amorphous InGaZnO4 quenched at 3 K/ps, O atom (bonded to 2 In and 1 Ga; 3.36 Å from the defect) at interstitial H (charge -1; as H on metal; nearest metals In at 1.8 Å, Ga at 1.9 Å, Ga at 2.5 Å, Ga at 2.8 Å and In at 3.8 Å)
functional: HSE06 on r2SCAN geometries
remark: such values missed their lab check; a learned potential made the glass; usually not the lowest form at this charge; includes a lasting rearrangement of the glass
¹⁷O quadrupolar coupling constant C_Q: 5.51 MHz